DFT results

With r²SCAN+rVV10, we obtain for amorphous Si70Y30 oxide (remark: a learned potential made the glass) a density of 3.259 g/cm³, a Young's modulus of 79.2 GPa, a mean coordination of the cations of 4.73, a mean bond length of 1.904 Å and a formation energy of -3.23 eV/atom. Calculations on amorphous Zr oxynitride with 50% N with r2SCAN meta-GGA (remark: a learned potential made the glass) yield a static dielectric constant of 27.4.